First-principles data

At the r2SCAN+rVV10 level, monoclinic indium hafnium fluoride (In₂HfF₆) in C2/m shows a hydrostatic bulk modulus of 17.0 GPa.
At the r²SCAN level, HfSn(BO3)2 in R-3 shows a hydrostatic bulk modulus of 107 GPa.
At the r²SCAN level, triclinic lithium titanium oxyphosphate in P-1 shows a hydrostatic bulk modulus of 85.7 GPa.
At the r²SCAN level, tetragonal Zr-Ag-In compound Zr₂AgIn in I4/mmm shows a hydrostatic bulk modulus of 91.3 GPa.
According to r²SCAN, rhombohedral silicon oxide phosphate in R-3 has a hydrostatic bulk modulus of 85.8 GPa.
According to r²SCAN, tetragonal palladium gold germanide (Pd₁₂Au₃Ge) in P4/mmm has a hydrostatic bulk modulus of 176 GPa.
According to r2SCAN+rVV10, Ba2TiSe2S2 in I4/mmm has a hydrostatic bulk modulus of 58.8 GPa.
According to r²SCAN, rhombohedral bismuth copper selenide (BiCu₃Se₃) in R-3 has a hydrostatic bulk modulus of 41.6 GPa.